Simulation summary

Crystal; Symmetry; Method; Barrier height for layer gliding [meV/Å²]
NbTeSCl2; Cm; r2SCAN+rVV10; 4.18